DFT results

harmonic transition-state theory on r2SCAN+rVV10//rev-vdW-DF2 predicts that *SiBr₄ → *SiBr₃ + *Br over Mo(321) (remark: the same calculation in rev-vdW-DF2 missed its lab check on barriers; it probably has a faster way to split; no saddle, as the path falls straight to the products; a reactant or product has no intact minimum) has a log10(k_rev/s⁻¹) at 300 °C, per site at unit coverages of -0.2.
HSE06 on r2SCAN geometries gives a Ga atom (bonded to 4 O; 3.19 Å from the defect) at an O vacancy (charge 0; the missing O was bonded to 2 In and 1 Zn; nearest metals Zn at 1.7 Å, In at 1.8 Å, In at 2.3 Å, Ga at 3.2 Å and Ga at 3.2 Å) in melt-quenched amorphous InGaZnO₄ (quench rate 270 K/ps) (remark: such values missed their lab check; a learned potential made the glass) a ⁷¹Ga C_Q of -15.3 MHz.